DFT results

crystal  space group  case  experimental value  theory  remark  effective mass of electrons [m₀]
Sr2AuP  R3m  -  -  HSE06 hybrid DFT  -  0.39
Zn2MnPN4  Amm2  -  -  HSE06 hybrid DFT  -  0.45
SrNiSO6  P312  -  -  HSE06 hybrid DFT  -  2.84
Sc2SbPO6  R3m  -  -  LAK  -  1.09
InAsS  C2/m  -  -  r2SCAN+D3(BJ)  -  0.21
Cd3SbBr3  Pm  -  -  r2SCAN+D3(BJ)  -  0.19
C4H12Br4FeP  F-43m  at 1 GPa  -  HISS  doubtful  1.89
PbCd2S3  P3m1  -  -  GLLB-SC  -  0.35
C4H12Si  Pnma  P = 8 GPa  -  r2SCAN+D3(BJ)  -  0.58
Pb2SnMg2Se5  I4mm  -  -  GGA-PBEsol  -  0.11
Cu2AlIn5P4S4  I-42m  -  -  r2SCAN meta-GGA  -  0.11
K2SrTa2O7  I4/mmm  under uniaxial strain of -1% in the [110] direction  -  HSE06 hybrid DFT  -  0.44
GeS2  P42/nmc  P = 4 GPa  -  DFT-LDA  -  0.20
SbTaO4  Cmc21  -  -  GGA-PBEsol  -  0.78
ZrSe2O6  P-3m1  +3% biaxial strain in the (0001) plane  -  r2SCAN+D3(BJ)  -  0.82
ZnO  P3m1  under uniaxial strain of +2.4% in the [11-20] direction  unstrained ZnO (P63mc): electron mass 0.26 m_e  GGA-PBEsol  -  0.12
C12H8AgN5O3  C2  P = 6 GPa  -  r2SCAN+D3(BJ)  -  1.67
Mg3Zn3S4Se2  P3m1  -  -  HSE06 hybrid DFT  -  0.21
AlGa3O6  R3  +3% (0001) biaxial strain, out-of-plane dimension fixed  -  GGA-PBEsol  -  0.24
Ca2GeO4  I4/mmm  P = 16 GPa  -  GGA-PBEsol  -  0.48
K2BaMnV2O8  P-3m1  -  -  GGA-PBEsol  -  1.57
InBr2I  P63/mmc  -  -  MVS  -  0.90
half-Heusler NbIrGe  -  -  -  HSE06 hybrid DFT  -  0.26
SiCl3  R-3  +1.5% shear deformation between [1-100] and [11-20]  -  HSE06+D3  doubtful  1.62